First-principles data

- PbSiS4 in I-4, at 3 GPa: DFT-PBEsol directional harmonic mean hole mass ⟨1/m$_h$*⟩⁻¹ 0.601 mₑ
- Hg$_2$Ta$_2$O$_7$ pyrochlore: LDA (VWN) (remark: doubtful) directional harmonic mean hole mass ⟨1/m$_h$*⟩⁻¹ 1.200 mₑ
- Mg$_2$ZnO$_3$ in P$\bar{6}$m2, No. 187: mBJ directional harmonic mean hole mass ⟨1/m$_h$*⟩⁻¹ 2.696 mₑ
- ZnAl$_2$S$_4$ in Fd$\bar{3}$m, No. 227, +0.8% [110] uniaxial strain: DFT-PBE directional harmonic mean hole mass ⟨1/m$_h$*⟩⁻¹ 0.641 mₑ, strain energy 0.389 meV per atom, uniaxial stress (+ tensile, − compressive) 0.950 GPa
- monoclinic WO3 in P21/c, +0.8% biaxial strain in the (001) plane: DFT-PBE directional harmonic mean hole mass ⟨1/m$_h$*⟩⁻¹ 1.697 mₑ
- Li$_2$CuTeS$_3$I in Cm, No. 8: PBE+D3 directional harmonic mean hole mass ⟨1/m$_h$*⟩⁻¹ 0.783 mₑ
- ordered Mg$_{0.25}$Zn$_{0.75}$O in Amm2, No. 38: DFT (LDA) directional harmonic mean hole mass ⟨1/m$_h$*⟩⁻¹ 0.621 mₑ
- GeSiN2O in Cm, +1.5% uniaxial strain along [010]: DFT-PBE (remark: doubtful) directional harmonic mean hole mass ⟨1/m$_h$*⟩⁻¹ 2.676 mₑ